Calculated properties

With HSE06, we obtain for triclinic C10H8CoN6O4S2 [No. 2] a theoretical least direct gap of 2.04 eV.

Calculations on orthorhombic Eu2PdAuIn4 [No. 38] with r2SCAN yield a mean Bader charge (Eu) of 1.28 e, a mean Bader charge (Pd) of -1.07 e, a mean Bader charge (Au) of -1.31 e and a mean Bader charge (In) of -0.05 e.

Calculations on tetragonal SrRuPdSn2 [No. 129] with r2SCAN yield a width of hyperbolic range of 0.00 eV and a mean interband ε2 from 800 to 2500 nm of 31.

Calculations on Bi2Cu2ScO4S2 [I4/mmm] with r2SCAN+rVV10 (remark: metallic, and in good metals electrons carry most of the heat) yield a bulk over shear modulus of 1.82, a longitudinal sound speed of 4.57 km/s, a transverse sound speed of 2.57 km/s, a mean sound speed of 2.86 km/s, a Debye temperature of 345 K and a minimum lattice thermal conductivity of 0.89 W/(m K).